Relaxed structures from a DFT study of randomly placed Al atoms on Cu sites in Cu2Al3 (P-3m1); 6.0 per 100 lattice sites, or 15% of the Cu sites

They can include metastable forms, forms that only their symmetry keeps from distorting, and reference structures, such as a clean host or a free molecule. Many lattices were held, and may come from another functional. Learned potentials proposed many of the starting structures, and made any amorphous part.

A periodic cell (132 Al and 68 Cu atoms), relaxed in PBEsol with the lattice free:
200
Lattice="-6.1726 10.0684 5.061 13.3906 7.7189 -0.84 -1.1739 3.8421 -15.1323" pbc="T T T"
Cu 7.683 8.965 -15.093
Al 3.359 8.63 -14.533
Cu 0.837 4.968 -14.374
Al 9.866 10.168 -14.127
Al 7.805 13.583 -14.119
Al 5.662 10.057 -14.039
Al 2.994 6.105 -13.503
Al 1.004 9.673 -13.468
Al -1.314 5.9 -13.342
Al 7.885 9.03 -12.603
Al 5.783 12.547 -12.585
Al 10.058 12.614 -12.606
Al 8.067 16.02 -12.602
Al 1.388 12.137 -12.089
Al 3.164 8.56 -11.98
Al 1.012 5.016 -11.903
Al -1.026 8.471 -11.835
Cu 9.964 10.265 -11.662
Cu 7.955 13.686 -11.648
Cu 5.96 17.035 -11.629
Al 5.508 10.002 -11.521
Cu 3.618 13.414 -11.455
Cu -0.768 13.167 -11.053
Cu 3.254 6.195 -11.042
Cu 1.118 9.713 -11.029
Cu -1.104 6.119 -10.928
Cu -3.11 9.564 -10.918
Al 7.725 11.266 -10.896
Cu -5.08 12.926 -10.897
Al 8.015 18.207 -10.901
Al 6.04 21.582 -10.903
Al 5.657 14.607 -10.769
Al 3.732 18 -10.804
Al 5.278 7.513 -10.49
Al 1.319 14.387 -10.519
Al 3.181 10.91 -10.386
Al 0.929 7.268 -10.187
Al -1.078 10.74 -10.168
Al -3.033 14.117 -10.222
Al -1.409 3.701 -10.108
Al -3.387 7.123 -10.077
Cu 5.768 19.156 -10.055
Cu 7.321 8.83 -10.029
Cu 5.36 12.092 -10.042
Cu 9.706 12.401 -10.036
Cu 3.41 15.59 -9.965
Cu 7.704 15.772 -10.035
Cu 0.993 11.926 -9.597
Cu -0.981 15.341 -9.603
Cu 2.978 8.417 -9.526
Cu -3.32 11.692 -9.351
Cu 0.602 4.855 -9.337
Cu -1.316 8.295 -9.326
Al 9.492 10.039 -9.074
Al 7.544 13.408 -9.091
Al 5.572 16.82 -9.06
Al 3.255 13.241 -8.956
Al 5.188 9.752 -8.886
Al 1.274 16.635 -8.921
Al 2.785 6.068 -8.533
Al 0.929 9.584 -8.504
Al -1.087 13.002 -8.519
Al -1.542 5.911 -8.414
Al -3.491 9.316 -8.409
Al -5.465 12.669 -8.34
Al 7.527 8.808 -7.558
Al 11.754 9.07 -7.583
Al 5.54 12.269 -7.597
Al 9.724 12.41 -7.567
Al 7.778 15.835 -7.571
Al 5.913 19.26 -7.592
Al 3.541 15.73 -7.53
Al 3.254 8.72 -7.167
Al 1.294 12.069 -7.217
Al -0.709 15.517 -7.229
Al 5.212 5.144 -7.058
Al 0.781 4.971 -6.891
Al -0.953 8.505 -6.91
Al -3.043 11.885 -6.918
Cu 9.613 10.019 -6.59
Cu 3.488 13.367 -6.569
Cu 7.611 13.47 -6.603
Cu 5.654 16.925 -6.588
Cu 7.4 6.411 -6.549
Cu 5.468 9.945 -6.542
Cu 1.431 16.804 -6.495
Cu -0.789 13.072 -6.058
Al 2.975 6.293 -5.957
Cu 1.172 9.763 -5.972
Cu 0.458 2.607 -5.876
Cu -5.322 12.701 -5.89
Al -1.506 6.041 -5.835
Al 5.246 7.544 -5.756
Al -3.362 9.351 -5.836
Al 7.478 11.069 -5.818
Al 11.605 11.17 -5.758
Al 1.313 14.371 -5.775
Al 5.464 14.547 -5.818
Al 7.636 18.068 -5.755
Al 9.401 7.568 -5.745
Al 3.305 11.005 -5.705
Al 3.449 17.95 -5.742
Al 9.533 14.589 -5.615
Al -1.214 10.66 -5.247
Al -3.365 13.863 -5.064
Al 2.471 3.713 -5.019
Al 0.613 7.266 -5.021
Cu 7.291 8.662 -5.005
Cu 11.402 8.755 -4.983
Cu 5.372 12.175 -5.039
Cu 9.44 12.187 -4.956
Cu 3.291 15.575 -4.979
Cu 7.41 15.682 -4.958
Cu 5.455 19.102 -4.982
Al -1.089 15.036 -4.562
Cu 4.555 4.985 -4.534
Al 2.861 8.584 -4.398
Al 0.958 11.913 -4.436
Cu 0.214 4.738 -4.335
Cu -1.777 8.078 -4.279
Cu -3.655 11.431 -4.306
Al 6.949 6.288 -4.058
Al 5.26 9.839 -4.069
Al 3.292 13.245 -4.056
Al 9.364 9.859 -4.016
Al 7.392 13.334 -4.011
Al 5.353 16.76 -3.999
Al 1.132 16.477 -3.925
Al 2.392 5.951 -3.365
Al 0.293 9.37 -3.37
Al -1.598 12.635 -3.385
Al 0.142 2.309 -3.271
Al -5.788 12.582 -3.288
Al -1.872 5.696 -3.18
Al -3.886 9.17 -3.18
Al 7.33 8.827 -2.523
Al 11.53 8.87 -2.517
Al 5.398 12.207 -2.513
Al 9.514 12.27 -2.49
Al 3.378 15.555 -2.475
Al 7.516 15.71 -2.496
Al 4.727 5.031 -2.121
Al 0.442 4.75 -1.893
Al -1.691 8.153 -1.786
Al 2.482 8.333 -1.845
Al -3.618 11.615 -1.783
Al 0.568 11.738 -1.848
Al 6.933 6.384 -1.509
Al 4.838 9.719 -1.498
Cu 9.363 9.926 -1.55
Al 2.955 12.985 -1.468
Cu 7.427 13.363 -1.533
Cu 5.446 16.761 -1.53
Cu 2.585 5.947 -0.889
Cu 0.412 9.411 -0.888
Cu -1.493 12.878 -0.911
Cu 0.26 2.431 -0.791
Cu -3.744 9.24 -0.756
Al 9.441 14.527 -0.831
Al 7.45 17.929 -0.794
Cu -1.688 5.77 -0.749
Al 9.126 7.543 -0.736
Al 7.087 10.947 -0.701
Al 11.297 11.048 -0.726
Al 5.166 14.3 -0.718
Al 4.575 7.279 -0.341
Al 2.365 3.519 -0.153
Al 0.328 7.035 -0.197
Al 2.491 10.547 -0.172
Al 0.633 13.979 -0.226
Cu 6.697 8.531 0.034
Al -1.735 10.42 -0.044
Cu 11.112 8.658 0.063
Cu 4.665 11.785 0.097
Cu 9.079 12.108 0.071
Cu 2.85 15.115 0.074
Cu 7.188 15.463 0.058
Cu 0.301 11.575 0.645
Al 0.044 4.545 0.733
Cu 2.329 8.132 0.652
Cu -1.921 7.956 0.771
Cu -3.931 11.369 0.806
Al 6.918 13.088 1.048
Al 5.069 16.468 1.041
Al 4.525 9.441 1.291
Al 2.551 12.822 1.304
Al 0.216 9.192 1.654
Al -1.76 12.631 1.655
Al -2.227 5.619 1.804
Al -4.061 8.984 1.788
Al 3.078 15.332 2.539
Al 7.328 15.542 2.513
Al 4.939 11.929 2.603
Al 0.567 11.665 3.024
Al -1.763 8.074 3.218
Al -3.754 11.426 3.242
Cu 5.177 16.574 3.502
Cu 2.841 12.998 3.681
Cu -1.543 12.773 4.109
Al 0.619 13.911 4.534

A periodic cell (132 Al and 68 Cu atoms), relaxed in PBEsol with the lattice free:
200
Lattice="3.5072 -7.0316 9.985 -13.3118 -7.6825 0.6462 6.36 -10.069 -10.0884" pbc="T T T"
Cu 1.753 -12.682 -9.109
Cu -4.916 -16.611 -8.723
Al 3.934 -11.447 -8.279
Al -0.402 -11.805 -8.029
Al -2.721 -15.395 -7.909
Al -7.033 -15.567 -7.711
Al 6.177 -12.426 -6.857
Al 4.25 -8.992 -6.824
Al 1.969 -12.587 -6.682
Al -0.247 -16.206 -6.487
Al -2.359 -12.697 -6.39
Al -4.799 -16.468 -6.272
Cu 4.097 -11.338 -5.855
Cu 2.154 -7.885 -5.842
Cu 1.912 -14.968 -5.681
Cu -0.158 -11.486 -5.633
Al -2.527 -15.167 -5.38
Cu -5.073 -18.803 -5.296
Cu -6.922 -15.448 -5.266
Cu -4.565 -11.859 -5.312
Al 6.095 -10.163 -5.051
Al 3.937 -13.774 -5.016
Al -0.311 -13.912 -4.928
Al 1.858 -10.307 -4.946
Al -2.512 -10.63 -4.654
Al 1.357 -17.399 -4.628
Al -9.151 -14.398 -4.453
Al -6.842 -10.846 -4.5
Al -2.976 -17.68 -4.45
Al -4.94 -14.269 -4.424
Cu 6 -12.598 -4.335
Cu 3.902 -9.125 -4.294
Cu 3.536 -16.27 -4.17
Cu 1.72 -12.732 -4.166
Cu 1.916 -5.753 -4.234
Cu -0.462 -9.408 -4.009
Al -2.539 -20.271 -3.863
Cu -0.865 -16.329 -3.876
Cu -2.806 -13.129 -3.836
Cu -4.82 -9.703 -3.761
Cu -5.173 -16.72 -3.685
Cu -7.136 -13.235 -3.686
Al 3.905 -11.491 -3.374
Al 5.805 -14.923 -3.325
Al 1.744 -8.102 -3.266
Al 1.46 -15.086 -3.174
Al -0.177 -4.682 -3.216
Al -0.567 -11.828 -3.14
Al -2.643 -8.529 -2.921
Al -5.132 -19.103 -2.773
Al -3.064 -15.464 -2.793
Al -4.945 -12.014 -2.782
Al -1.009 -18.526 -2.687
Al -7.236 -15.56 -2.736
Al -9.228 -12.175 -2.697
Al -6.918 -8.623 -2.743
Al 6.161 -12.505 -1.886
Al 4.066 -8.9 -1.873
Al 3.82 -16.064 -1.773
Al 7.929 -15.997 -1.81
Al 2.078 -5.639 -1.789
Al 1.832 -12.576 -1.737
Al -0.177 -9.202 -1.606
Al -2.241 -5.889 -1.481
Al -0.65 -16.221 -1.373
Al -2.667 -12.901 -1.39
Al 1.205 -19.733 -1.349
Al -4.622 -9.543 -1.329
Al -6.5 -6.17 -1.298
Al -2.973 -20.02 -1.238
Al -5.129 -16.66 -1.239
Al -6.97 -13.095 -1.241
Al -8.936 -9.709 -1.237
Cu 5.913 -14.829 -0.87
Al 3.949 -11.359 -0.808
Cu 1.954 -7.988 -0.817
Cu -0.065 -4.595 -0.78
Cu 3.484 -18.394 -0.562
Al 1.506 -15.028 -0.567
Al -0.443 -11.722 -0.551
Cu -2.369 -8.288 -0.537
Cu -4.393 -4.843 -0.509
Cu -5.09 -19.01 -0.32
Cu -0.949 -18.727 -0.287
Cu -7.149 -15.456 -0.295
Al -2.954 -15.382 -0.257
Cu -9.079 -12.043 -0.262
Cu -4.825 -11.91 -0.332
Cu -11.054 -8.593 -0.305
Cu -6.731 -8.486 -0.314
Cu -3.168 -22.377 -0.25
Al 5.658 -17.28 -0.093
Al 3.724 -13.856 -0.042
Al -0.323 -7.065 0.107
Al 1.634 -10.427 0.172
Al -2.343 -3.65 0.153
Al -7.22 -17.878 0.446
Al -2.803 -10.751 0.414
Al -8.991 -7.443 0.425
Al -4.65 -7.297 0.381
Al -1.136 -21.209 0.504
Al 1.047 -17.596 0.465
Al -11.357 -11.059 0.54
Al -5.394 -21.397 0.565
Al -9.375 -14.495 0.603
Al -5.213 -14.305 0.599
Al -0.855 -14.172 0.563
Al -7.075 -10.885 0.589
Al -3.186 -17.883 0.664
Cu 7.656 -16.124 0.722
Cu 5.686 -12.615 0.704
Cu 3.747 -9.318 0.686
Cu 1.715 -5.831 0.744
Cu -0.314 -2.465 0.794
Al 3.293 -16.338 0.905
Cu 1.251 -12.988 0.929
Cu -0.654 -9.599 0.95
Cu -2.592 -6.097 1
Cu 0.896 -20.035 1.184
Cu -3.107 -13.224 1.227
Cu -4.983 -9.709 1.184
Cu -6.909 -6.253 1.182
Cu -3.387 -20.258 1.331
Cu -5.316 -16.727 1.338
Cu -1.212 -16.597 1.264
Cu -7.365 -13.351 1.293
Cu -9.364 -9.83 1.255
Al 5.574 -15.021 1.703
Al 1.638 -8.178 1.693
Al 3.433 -11.763 1.809
Al -0.374 -4.816 1.776
Al -2.696 -8.444 1.943
Al -4.69 -4.983 1.994
Al 0.989 -15.41 2.147
Al -0.974 -11.907 2.128
Al -1.216 -19.011 2.238
Al -7.479 -15.785 2.247
Al -9.415 -12.191 2.203
Al -5.145 -12.083 2.21
Al -7.147 -8.556 2.185
Al -5.481 -19.126 2.278
Al -3.272 -15.529 2.349
Al -11.565 -8.871 2.275
Al 3.915 -9.273 3.143
Al 5.794 -12.542 3.185
Al 1.999 -5.589 3.171
Al 1.418 -12.825 3.352
Al -0.396 -9.39 3.399
Al -2.309 -5.872 3.396
Al 3.445 -16.186 3.459
Al -4.763 -9.497 3.584
Al -0.998 -16.528 3.714
Al -7.198 -13.511 3.697
Al -2.944 -13.071 3.703
Al -9.388 -9.535 3.661
Al -3.252 -20.117 3.76
Al -5.251 -16.705 3.781
Al -7.127 -10.85 3.751
Cu 3.639 -11.551 4.22
Cu -0.147 -4.7 4.227
Al 1.793 -8.047 4.252
Cu 1.266 -15.161 4.55
Cu -0.7 -11.801 4.549
Al -2.648 -8.34 4.524
Cu -9.183 -12.021 4.584
Cu -5.362 -19.027 4.734
Cu -7.352 -15.73 4.736
Cu -3.145 -15.45 4.743
Cu -5.106 -12.045 4.696
Cu -7.077 -8.455 4.677
Al 3.435 -13.975 4.964
Al 5.683 -10.392 4.981
Al 1.383 -10.568 5.088
Al -0.536 -7.105 5.209
Al -1.102 -14.32 5.422
Al -3.043 -10.874 5.409
Al -9.348 -14.408 5.547
Al -5.391 -14.443 5.59
Al -11.424 -11.182 5.578
Cu 3.44 -9.328 5.719
Cu 1.553 -6.011 5.783
Al 1.08 -13.071 5.972
Cu -0.986 -9.625 6.004
Al -5.686 -10.011 6.129
Cu -3.274 -13.309 6.236
Al -7.383 -12.503 6.198
Cu -5.6 -16.851 6.314
Al 1.236 -8.435 6.871
Al -1.149 -11.989 7.062
Al -3.15 -8.599 7.132
Al -7.706 -15.736 7.265
Al -9.82 -12.45 7.435
Al -5.13 -12.248 7.382
Al 3.61 -9.247 8.202
Al -0.776 -9.511 8.452
Al -7.391 -13.268 8.763
Cu 1.475 -8.267 9.269
Cu -5.186 -12.034 9.728
Al 3.51 -7.046 9.91
Al -3.134 -10.846 10.275

A periodic cell (132 Al and 68 Cu atoms), relaxed in PBEsol with the lattice free:
200
Lattice="3.9962 -7.1443 9.7866 9.8314 -4.3338 -10.2537 9.8938 11.7222 5.6349" pbc="T T T"
Al 11.896 -3.172 -7.004
Al 13.841 0.414 -6.993
Al 7.899 -2.998 -6.93
Cu 11.868 -5.582 -6.112
Cu 13.874 -1.894 -6.064
Cu 9.97 -1.8 -5.999
Al 15.513 2.221 -5.704
Al 11.809 -7.887 -5.345
Al 9.94 -4.106 -5.222
Al 12.019 -0.388 -5.113
Al 8.019 -0.347 -5.136
Al 17.607 3.726 -4.642
Cu 9.865 -6.435 -4.498
Cu 7.963 -2.689 -4.402
Cu 11.971 -2.715 -4.392
Al 13.738 3.883 -4.388
Cu 10.049 1.086 -4.339
Cu 13.836 1.345 -4.031
Cu 15.715 5.228 -3.712
Al 11.904 -5.21 -3.555
Al 7.877 -5.168 -3.476
Al 9.99 -1.49 -3.446
Al 5.99 -1.409 -3.399
Al 13.876 -1.23 -3.313
Al 11.754 2.543 -3.061
Al 15.727 2.685 -2.925
Al 17.747 6.392 -2.794
Al 13.861 -6.784 -2.265
Al 9.871 -6.541 -2.067
Al 15.746 -2.963 -1.984
Al 7.97 -2.855 -1.953
Al 12.016 -2.891 -1.937
Al 9.99 0.754 -1.879
Al 5.958 0.868 -1.883
Al 13.874 1.058 -1.579
Al 17.676 1.143 -1.533
Al 11.692 4.761 -1.448
Al 19.683 4.916 -1.396
Cu 13.863 -9.196 -1.26
Al 15.806 4.932 -1.328
Cu 15.778 -5.546 -1.14
Cu 11.992 -5.438 -1.106
Cu 7.904 -5.288 -1.04
Cu 10.008 -1.658 -0.986
Cu 5.997 -1.554 -0.96
Cu 13.981 -1.518 -0.819
Al 17.713 -1.447 -0.771
Al 8.004 2.307 -0.813
Cu 11.721 2.236 -0.616
Al 11.873 -7.808 -0.477
Cu 15.773 2.471 -0.489
Cu 19.636 2.502 -0.503
Al 10.005 -3.977 -0.286
Al 13.706 6.305 -0.28
Cu 17.753 6.3 -0.348
Al 5.962 -3.863 -0.18
Al 13.9 -3.9 -0.194
Al 8.019 -0.259 -0.218
Al 11.934 -0.168 -0.122
Al 4.07 -0.081 -0.048
Al 13.695 3.716 0.103
Al 6.013 3.812 0.237
Al 15.728 0.185 0.314
Al 19.639 0.198 0.295
Cu 11.874 -10.085 0.403
Al 13.936 -6.41 0.382
Cu 9.951 -6.338 0.446
Al 9.846 3.899 0.36
Al 17.684 3.966 0.433
Al 15.807 7.772 0.53
Cu 8.023 -2.574 0.597
Cu 11.945 -2.471 0.65
Cu 3.991 -2.448 0.664
Cu 2.026 1.224 0.749
Cu 6.138 1.377 0.727
Al 15.879 -2.386 0.839
Al 9.903 1.358 0.896
Cu 13.687 1.495 1.054
Cu 17.674 1.652 1.119
Cu 7.921 5.35 1.211
Cu 15.649 5.405 1.196
Al 13.935 -8.918 1.329
Al 11.798 5.418 1.26
Cu 13.8 9.164 1.343
Al 9.898 -8.76 1.406
Al 15.955 -4.986 1.414
Al 7.983 -5.028 1.483
Al 11.904 -4.93 1.457
Al 6.061 -1.17 1.539
Al 1.99 -1.169 1.705
Al 9.974 -1.2 1.668
Al 4.017 2.464 1.705
Al 13.715 -0.94 1.849
Al 17.716 -0.71 2.033
Al 7.927 2.908 1.988
Al 11.84 2.894 2.096
Al 15.615 2.909 2.066
Al 19.715 2.854 2.052
Al 9.681 6.832 2.317
Al 13.828 6.809 2.349
Al 9.987 -6.42 2.903
Al 14.006 -6.498 2.954
Al 8.078 -2.732 3.04
Al 11.954 -2.687 3.099
Al 3.93 -2.63 3.083
Al 6.079 1.256 3.243
Al 15.862 -2.302 3.452
Al 19.639 -2.257 3.539
Al 9.979 1.239 3.497
Al 13.735 1.343 3.533
Al 21.672 1.394 3.484
Al 17.67 1.574 3.568
Al 7.904 5.13 3.662
Al 15.731 5.207 3.655
Al 11.76 5.308 3.825
Al 13.809 9.083 3.791
Cu 9.937 -8.806 3.852
Cu 12.016 -5.185 3.859
Cu 8.012 -5.131 3.925
Al 9.789 9.116 3.871
Al 16.154 -4.993 4.008
Al 6.078 -1.286 4.095
Cu 10.004 -1.324 4.176
Cu 13.726 -1.202 4.33
Cu 7.961 2.622 4.391
Cu 21.664 -1.037 4.452
Cu 17.706 -0.911 4.487
Cu 19.712 2.724 4.51
Cu 11.814 2.768 4.558
Cu 15.666 2.758 4.553
Al 7.958 -7.419 4.705
Al 9.998 -3.755 4.717
Al 6.035 -3.765 4.781
Al 13.923 -3.668 4.791
Cu 9.755 6.616 4.765
Cu 13.789 6.592 4.754
Cu 11.865 10.335 4.815
Al 4.028 0.186 5.046
Al 8.006 0.299 5.131
Al 5.87 4.008 5.141
Al 15.65 0.379 5.226
Al 11.86 0.401 5.297
Al 19.7 0.391 5.29
Al 17.737 4.099 5.343
Cu 9.982 -6.118 5.437
Al 9.801 4.215 5.441
Al 13.733 4.213 5.442
Cu 5.978 -6.054 5.551
Cu 4.085 -2.219 5.569
Cu 7.982 -2.166 5.607
Al 11.796 7.977 5.556
Al 9.877 11.693 5.615
Al 11.934 -2.18 5.823
Cu 5.934 1.66 5.848
Cu 15.643 -1.983 5.962
Cu 9.854 1.838 6.029
Cu 17.695 1.767 6.111
Cu 13.76 1.878 6.171
Cu 15.798 5.525 6.196
Cu 7.747 5.659 6.213
Cu 11.762 5.645 6.328
Al 11.973 -4.875 6.379
Cu 9.827 9.361 6.405
Al 4.019 -4.751 6.548
Al 8.038 -4.722 6.481
Al 6.031 -0.88 6.72
Al 9.852 -0.738 6.752
Al 7.777 3.104 6.902
Al 17.653 -0.674 6.966
Al 13.834 -0.552 7.037
Al 15.757 3.108 7.121
Al 11.77 3.166 7.154
Al 13.822 6.8 7.242
Al 9.788 6.918 7.299
Al 6.048 -6.117 7.995
Al 8.071 -2.428 8.068
Al 12.009 -2.16 8.431
Al 9.946 1.445 8.413
Al 13.783 1.746 8.634
Al 17.742 1.721 8.571
Al 15.823 5.44 8.644
Al 11.759 5.453 8.754
Cu 8.121 -4.9 8.938
Cu 9.932 -1.047 9.176
Cu 13.938 -0.824 9.522
Al 6.093 -3.612 9.642
Cu 11.693 2.906 9.648
Cu 15.774 3.062 9.587
Cu 13.822 6.697 9.673
Al 7.903 0.242 9.794
Al 11.831 0.484 10.164
Al 13.742 4.383 10.403
Al 15.706 0.8 10.481
Cu 7.915 -2.138 10.599
Al 9.734 1.943 11.175
Cu 13.684 2.099 11.21
Cu 11.828 5.862 11.291
Al 9.772 -0.7 11.71
Al 15.786 3.289 12.139
Al 11.809 3.435 12.229

A periodic cell (120 Al and 80 Cu atoms), relaxed in PBEsol with the lattice free:
200
Lattice="-6.155 10.6669 4.9814 12.2963 7.1037 -0.0006 -2.052 3.5574 -14.9486" pbc="T T T"
Cu -0.002 4.742 -14.17
Cu 6.146 8.294 -14.17
Al -2.054 5.927 -13.19
Al 2.046 5.925 -13.19
Al -0.006 9.481 -13.19
Al 4.094 9.479 -13.19
Al 8.194 9.477 -13.19
Al 6.142 13.033 -13.19
Al -0.003 4.739 -11.725
Al -2.055 8.295 -11.725
Al 2.045 8.293 -11.725
Al 6.145 8.292 -11.725
Al -0.007 11.849 -11.726
Al 4.093 11.847 -11.726
Al 8.193 11.845 -11.726
Al 6.142 15.401 -11.726
Cu -2.053 5.927 -10.744
Cu 2.048 5.926 -10.744
Cu -4.104 9.483 -10.745
Cu -0.004 9.481 -10.745
Cu 4.095 9.48 -10.745
Cu 8.195 9.477 -10.744
Cu -6.156 13.039 -10.745
Cu -2.056 13.037 -10.745
Cu 2.044 13.035 -10.745
Cu 6.144 13.033 -10.745
Cu -0.008 16.591 -10.745
Cu 4.092 16.589 -10.745
Al -2.051 3.557 -9.967
Al -4.103 7.113 -9.967
Al -0.003 7.111 -9.967
Al 4.097 7.109 -9.967
Al -6.155 10.669 -9.967
Al -2.055 10.667 -9.967
Al 2.045 10.665 -9.967
Al 6.145 10.663 -9.967
Al -4.107 14.223 -9.968
Al -0.007 14.221 -9.967
Al 4.093 14.219 -9.967
Al 2.041 17.775 -9.967
Cu -0.002 4.741 -9.188
Cu -2.054 8.297 -9.188
Cu 2.046 8.295 -9.188
Cu 6.146 8.293 -9.188
Cu 4.094 11.849 -9.189
Cu 8.195 11.847 -9.188
Cu -4.105 11.853 -9.189
Cu -0.005 11.851 -9.188
Cu -2.057 15.407 -9.189
Cu 2.042 15.405 -9.189
Cu 6.143 15.403 -9.189
Cu 4.091 18.958 -9.189
Al -2.054 5.926 -8.207
Al 2.046 5.925 -8.207
Al -4.106 9.482 -8.208
Al -0.006 9.48 -8.207
Al 4.094 9.478 -8.207
Al 8.194 9.476 -8.207
Al -6.157 13.038 -8.208
Al -2.057 13.036 -8.208
Al 2.042 13.034 -8.208
Al 6.143 13.032 -8.208
Al -0.01 16.59 -8.208
Al 4.091 16.588 -8.208
Al -0.002 4.739 -6.742
Al 4.098 4.737 -6.742
Al -2.054 8.294 -6.743
Al 2.046 8.293 -6.743
Al 6.146 8.291 -6.742
Al 10.246 8.289 -6.742
Al -0.006 11.848 -6.743
Al 4.094 11.847 -6.743
Al 8.194 11.844 -6.743
Al -4.106 11.85 -6.743
Al -2.058 15.404 -6.743
Al 2.042 15.403 -6.743
Al 6.142 15.4 -6.743
Al 4.09 18.956 -6.744
Cu 0 2.371 -5.761
Cu -2.052 5.927 -5.762
Cu 2.048 5.925 -5.762
Cu 6.148 5.923 -5.761
Cu -4.104 9.483 -5.762
Cu -0.004 9.481 -5.762
Cu 4.096 9.479 -5.762
Cu 8.196 9.477 -5.762
Cu -6.156 13.038 -5.763
Cu -2.056 13.037 -5.763
Cu 2.044 13.035 -5.762
Cu 6.144 13.033 -5.762
Cu -0.008 16.591 -5.763
Cu 4.092 16.588 -5.763
Al -2.051 3.557 -4.984
Al 2.049 3.555 -4.984
Al -4.103 7.112 -4.984
Al -0.003 7.11 -4.984
Al 4.097 7.109 -4.984
Al 8.197 7.107 -4.984
Al -6.155 10.668 -4.984
Al -2.055 10.666 -4.985
Al 2.045 10.664 -4.984
Al 6.145 10.662 -4.984
Al -4.106 14.222 -4.985
Al -0.006 14.22 -4.985
Al 4.093 14.218 -4.985
Al 2.042 17.774 -4.985
Cu -0.002 4.741 -4.205
Cu 4.098 4.739 -4.205
Cu -2.054 8.296 -4.206
Cu 2.046 8.294 -4.205
Cu 6.146 8.293 -4.205
Cu 10.246 8.29 -4.205
Cu 4.095 11.848 -4.206
Cu 8.194 11.846 -4.205
Cu -4.105 11.852 -4.206
Cu -0.005 11.85 -4.206
Cu -2.057 15.406 -4.206
Cu 2.043 15.404 -4.206
Cu 6.143 15.402 -4.206
Cu 4.091 18.958 -4.206
Al -0.003 2.37 -3.224
Al -2.054 5.926 -3.224
Al 2.046 5.924 -3.224
Al 6.146 5.922 -3.224
Al -4.106 9.482 -3.225
Al -0.006 9.48 -3.225
Al 4.094 9.478 -3.224
Al 8.194 9.476 -3.224
Al -6.157 13.038 -3.225
Al -2.057 13.036 -3.225
Al 2.042 13.034 -3.225
Al 6.142 13.031 -3.225
Al -0.009 16.59 -3.225
Al 4.091 16.587 -3.225
Al -0.003 4.738 -1.759
Al 4.097 4.737 -1.759
Al -2.054 8.294 -1.76
Al 2.045 8.292 -1.76
Al 6.145 8.29 -1.76
Al 10.245 8.288 -1.76
Al -4.106 11.85 -1.761
Al -0.006 11.848 -1.76
Al 4.094 11.846 -1.76
Al 8.194 11.844 -1.76
Al 2.042 15.402 -1.761
Al 6.142 15.4 -1.761
Cu -0.001 2.371 -0.778
Cu -2.053 5.927 -0.779
Cu 2.047 5.924 -0.779
Cu 6.147 5.923 -0.779
Cu -4.104 9.482 -0.78
Cu -0.004 9.48 -0.779
Cu 4.096 9.478 -0.779
Cu 8.196 9.476 -0.779
Cu -2.056 13.036 -0.78
Cu 2.044 13.034 -0.779
Cu 6.144 13.032 -0.779
Cu 4.092 16.588 -0.78
Al 0 0 0
Al -2.051 3.556 -0.001
Al 2.049 3.554 -0.001
Al 6.148 3.552 -0.001
Al -4.103 7.112 -0.001
Al -0.003 7.11 -0.001
Al 4.097 7.108 -0.001
Al 8.197 7.106 -0.001
Al -6.155 10.668 -0.002
Al -2.055 10.666 -0.002
Al 2.045 10.664 -0.002
Al 6.145 10.662 -0.001
Al -0.007 14.22 -0.002
Al 4.093 14.218 -0.002
Cu -0.002 4.74 0.778
Cu 4.098 4.738 0.778
Cu -2.054 8.296 0.777
Cu 2.046 8.294 0.778
Cu 6.146 8.292 0.778
Cu 10.246 8.29 0.778
Cu -0.006 11.85 0.777
Cu 4.094 11.848 0.777
Cu 8.194 11.846 0.777
Cu -4.105 11.852 0.777
Cu 2.043 15.404 0.777
Cu 6.142 15.402 0.777
Al -2.054 5.925 1.758
Al -4.106 9.481 1.758
Al -0.006 9.479 1.758
Al 4.094 9.477 1.758
Al -2.058 13.035 1.758
Al 2.042 13.033 1.758
Al 6.142 13.031 1.758
Al 4.09 16.587 1.758
Al -2.054 8.294 3.223
Al -4.106 11.85 3.222
Al -0.006 11.847 3.222
Al 4.094 11.846 3.223
Al 2.042 15.401 3.222
Al 6.142 15.399 3.222
Cu -2.056 13.036 4.203
Cu 4.092 16.587 4.203
